Computed values

* Zr7N8 (zirconium nitride) (space group C2/m): r2SCAN+rVV10 average volume per atom 12.6 Å³ per atom
* pyroxene-type BiGaO3: r2SCAN+rVV10 computed VBM–CBM gap 2.35 eV
* AgZn2GaO4 (silver zinc gallium oxide) (space group I-42m): DFT-r2SCAN total magnetic moment per atom 0.00 Bohr magnetons per atom
* Ag8Cd4MnSn3Se12S4 (space group Cm): r2SCAN+rVV10 total magnetic moment per atom 0.09 Bohr magnetons per atom
* NiAu3 intermetallic (space group P4/mmm), (001) surface: RPA, on RPBE's structures RPA adsorption energy of CO -0.22 eV
* Mo3Pd13 (space group Amm2): DFT-r2SCAN shear modulus 81 GPa, elastic modulus 215 GPa
* CsAgTe (cesium silver telluride) (space group Pmma): r2SCAN+rVV10 average volume per atom 39.5 Å³ per atom
* CdBe4Te5 (cadmium beryllium telluride) (space group I-4m2): DFT-r2SCAN volumetric mass density 5.25 g/cc, decomposition energy ΔEd (compound minus competing phases) 37 meV/atom, cohesion energy 3.21 eV per atom
* scheelite strontium tungsten oxide (space group I41/a): r2SCAN, at 300 K with vibrations r2SCAN volume at room temperature including vibrational effects 14.87 Å³ per atom
* BeNi7Sn8(BO3)16 (space group R-3): r2SCAN+U shear modulus 89 GPa, elastic modulus 229 GPa
* ScInTe3 (scandium indium telluride) (space group C2/m): r2SCAN+rVV10 shear modulus 17 GPa, elastic modulus 46 GPa
* Nb3W5 intermetallic (space group R-3m), (12-32) surface: DFT-r2SCAN surface energy σ 3.37 J/m^2